Q: What does PET-OMat-S (machine-learned potential) give for arsenic on the tellurium site (site 3 of 3) in Ti$_{4}$S$_{2}$Se$_{3}$Te$_{3}$ in P3m1 (sublattice concentration 1/9) (remark: doubtful: it includes the strain energy of another functional's geometry)?
A: The substitutional energy is 1.14 eV.

Q: What does PET-OMAD-S (machine-learned potential) give for Si substituting for As in Nb2AsP in Imm2 (1 in 9)?
A: The substitutional energy is 0.60 eV.

Q: What does PBE give for molybdenum on the hafnium site (site 5 of 5) in Hf$_{7}$TiC$_{4}$N$_{4}$ in Pmm2 (sublattice concentration 1/14)?
A: The substitutional energy is 3.09 eV.

Q: What does PBEsol give for silicon on the phosphorus site in gallium(III) phosphide (sublattice concentration 1/16)?
A: The substitutional energy is 1.69 eV.